Calculated properties

Q: What does PBEsol at r²SCAN's lattice give for Mg on Hf's site in HfZrO4 (Pc) (polar orthorhombic phase, Hf and Zr in alternate (001) planes, charge -2, C1 symmetry)?
A: The average distance between the defect Mg atom and 3 neighboring O atoms is 2.112 angstrom.